BiSc$_{4}$Te$_{3}$ (I4/mmm, no. 139) was studied in r2SCAN+rVV10, where its formation energy per atom equals -1.19 eV/atom.